DFT results

K2NaAg3C6N6 (P-31m)
functional: r²SCAN+rVV10
remark: doubtful: it relaxed to a cell whose proportions differ from the given one's by over 8%
calculated width of the largest electronic gap close to EF: 2.638 eV
calculated ε(lowest unoccupied) − ε(highest occupied): 2.638 eV

hafnium(IV) iodide (No. 13)
functional: HSE06+D3
calculated width of the largest electronic gap close to EF: 3.122 eV
calculated ε(lowest unoccupied) − ε(highest occupied): 3.122 eV